Computed values

Q: What does transition-state theory on ωB97M-V//r²SCAN+rVV10 give for the reaction O-H* + Hf(NMe2)4 → O-Hf(NMe2)3* + HNMe2 (Hf(NMe2)4 = tetrakis(dimethylamido)hafnium) at a full inhibitor layer of butanethiol (bound by BuSH + OH* → C4H9S* + H2O; 3.0 per nm²), less one molecule per cell, on hydroxylated monoclinic ZrO2 (-111) surface with a bridging OH density of 4.5 nm⁻² (1.33 nm² slab cell, gas phase at 10 Pa) (remark: not checked against measurements; an unconfirmed saddle; with estimated vibrations)?
A: The Arrhenius activation energy of the reaction from the adsorbed state at 250 °C is 0.58 eV, the log10 of the rate constant from the adsorbed state in s⁻¹ at 250 °C is 7.5, the log10 of the reverse rate constant in s⁻¹ at 250 °C is 9.3 and the log10 of the fraction of impinging molecules that react at 250 °C is -1.2.

Task: estimate the r²SCAN ΔSCF result for nitrogen on the oxygen site in O1 Zn1 (charge -1, atom: O with 4 Zn at 1.95 to 2.02 Å, 3.2 Å from the defect) (remark: such values missed their lab check).
Answer: binding-energy shift of the O 1s photoemission peak from its position in the defect-free material -0.54 eV, initial-state O 1s binding-energy shift with respect to the pristine crystal -0.52 eV and core-hole screening component of the oxygen 1s XPS chemical shift vs. the defect-free crystal -0.02 eV

Q: What does r²SCAN + harmonic transition-state theory give for H(i) diffusion in Ir1 Si1 (Pnma, #62) (over-barrier hopping only, along [010], where transport is fastest, 1 bar H2 atmosphere, treated as an ideal dilute solution without compound formation) (remark: not checked against measurements)?
A: The log₁₀[Φ/(atoms m⁻¹ s⁻¹)] at 100 °C is 5.5, the log₁₀[Φ/(atoms m⁻¹ s⁻¹)] at 400 °C is 11.6 and the log₁₀[Φ/(atoms m⁻¹ s⁻¹)] at 800 °C is 14.5.

Task: estimate the optB88-vdW//rev-vdW-DF2 result for HCN(ads) → CN(ads) + H(ads) on Si-terminated Mo5Si3(110) (remark: not checked against measurements).
Answer: reaction energy for separately adsorbed reactants and products -0.27 eV

Q: What does DD-r²SCAN give for C on Si's site next to a vacancy of Si in diamond cubic Si (Fd-3m) (net spin 1 μB at charge -1 and 0 μB at charge -2) (remark: the spin is unsure; a lower electronic state was found; such barriers missed their lab check, and real ones can be far lower)?
A: The classical electron capture barrier at charge -1 from the configuration coordinate diagram is 0.05 eV, the Marcus barrier for electron capture in charge state -1 is 0.03 eV and the activation barrier for capture of a hole at charge -2, Marcus model is 0.49 eV.

Q: What does hybrid DFT (HSE06) give for damiaoite (PtIn2) (remark: not checked against measurements)?
A: The resistivity–mean free path product, constant-λ approximation is 9.42 ×10⁻¹⁶ Ω m².

Task: estimate the scalar-relativistic r²SCAN result for an isolated neutral He–N atom pair (for the lowest state found, signed by the polarity of the nitrogen end).
Answer: dipole moment function μ(R) at R = 0.05 Å -0.09 D, dipole moment function μ(R) at R = 0.07 Å -0.19 D, dipole moment function μ(R) at R = 0.1 Å -0.40 D, dipole moment function μ(R) at R = 0.125 Å -0.59 D, dipole moment function μ(R) at R = 0.15 Å -0.79 D and dipole moment function μ(R) at R = 0.2 Å -1.13 D

Q: What does ωB97M-V/SMD//B3LYP-D4 give for Si(OH)2-Si bond cleavage on model Si(100) (edge of a Si10 cage, H caps, etching species: HF, solvent: water) (3 additional explicit water molecules, 1 M etchant, associative mechanism) (remark: this method missed its lab check; the change with temperature is unreliable; the vibrations don't confirm a saddle)?
A: The overall free-energy barrier ΔG‡ (80 °C, largest climb from the reactants or any earlier minimum) is 68.6 kJ/mol and the log10 of the pseudo-first-order Eyring rate constant per bond in s⁻¹ at 80 °C and 1 mol/L etchant is 2.7.